crystal, space group, system, functional, remark, result
ScAl2B3N6, Cm, "Zn substituting for Al (site 2 of 2), 1 in 6", GAM, -, net spin magnetization integrated over the cell 0.999 Bohr magnetons; maximum atom-resolved spin moment 0.188 Bohr magnetons
K2CuPbN6O12, Fmmm, "neutral Pb-on-K antisite, 44-atom cell", PBEsol, doubtful, net spin magnetization integrated over the cell 0.985 Bohr magnetons
monoclinic Na₄RbI₅, C2/m, "neutral missing I atom (next to 4 Na and 2 Rb), 30-atom cell", r2SCAN+rVV10, -, net spin magnetization integrated over the cell 1 Bohr magnetons; maximum atom-resolved spin moment 0.037 Bohr magnetons
tetragonal germanium(IV) sulfide (GeS₂), I4̄2d, "I substitutional on S, 1 in 20", LDA, -, net spin magnetization integrated over the cell 1 Bohr magnetons; maximum atom-resolved spin moment 0.301 Bohr magnetons
chalcopyrite CdSnAs2, I-42d, "In substituting for Sn, 1 in 8", PBEsol, doubtful, net spin magnetization integrated over the cell 0.347 Bohr magnetons; maximum atom-resolved spin moment 0.029 Bohr magnetons
monoclinic PtHfSr₂O₆, C2/m, "neutral missing Sr atom, 30-atom cell", PBEsol, "doubtful: the moment doesn't fit the electron count, so bands are partly filled on this k-mesh", net spin magnetization integrated over the cell 0.939 Bohr magnetons; maximum atom-resolved spin moment 0.144 Bohr magnetons
tetragonal Cs₂BrClF₂, I4mm, "neutral missing Cs atom (site 1 of 2), 30-atom cell", r2SCAN+D3(BJ)-ATM, -, net spin magnetization integrated over the cell 1 Bohr magnetons; maximum atom-resolved spin moment 0.080 Bohr magnetons
orthorhombic Ga₆P₃As₂Sb, Pmm2, "neutral missing Ga atom (site 1 of 6), 24-atom cell", DD-PBE0, doubtful, net spin magnetization integrated over the cell 0.500 Bohr magnetons; maximum atom-resolved spin moment 0.057 Bohr magnetons
monoclinic MoS₂Cl₃, P2₁/c, "neutral Mo-on-Cl antisite (site 3 of 3), 24-atom cell", optB88-vdW, doubtful, net spin magnetization integrated over the cell 0.312 Bohr magnetons; maximum atom-resolved spin moment 0.823 Bohr magnetons
hexagonal GST-147, -, "Mo substitutional on Sb (site 2 of 2), 1 in 12", r2SCAN+rVV10, -, net spin magnetization integrated over the cell 3 Bohr magnetons; maximum atom-resolved spin moment 2.325 Bohr magnetons
monoclinic Al₃InCd₂O₈, Cm, "Au substitutional on Cd (site 2 of 2), 1 in 4", WC, -, net spin magnetization integrated over the cell 1 Bohr magnetons; maximum atom-resolved spin moment 0.257 Bohr magnetons
tetragonal Bi₂Ca₂RbCs, P4mm, "neutral missing Bi atom (site 1 of 2), 24-atom cell", PBEsol, -, net spin magnetization integrated over the cell 1 Bohr magnetons; maximum atom-resolved spin moment 0.037 Bohr magnetons
monoclinic Al₅GaSc₂N₈, Cm, "neutral missing Al atom (site 2 of 4), 64-atom cell", r2SCAN, -, net spin magnetization integrated over the cell 3 Bohr magnetons; maximum atom-resolved spin moment 0.622 Bohr magnetons
monoclinic In₆N₂P₃As, Cm, "neutral missing In atom (site 2 of 4), 36-atom cell", OFR2, "doubtful: the moment doesn't fit the electron count, so bands are partly filled on this k-mesh", net spin magnetization integrated over the cell 0.666 Bohr magnetons; maximum atom-resolved spin moment 0.073 Bohr magnetons
delafossite silver indium oxide, R3̄m, "Zn substitutional on In, 1 in 7", LDA, doubtful, net spin magnetization integrated over the cell 0.000 Bohr magnetons; maximum atom-resolved spin moment 0.000 Bohr magnetons
orthorhombic VRb₂As₂, Ibam, "Bi substitutional on vanadium, 1 in 6", GAM, -, net spin magnetization integrated over the cell 4 Bohr magnetons; maximum atom-resolved spin moment 1.587 Bohr magnetons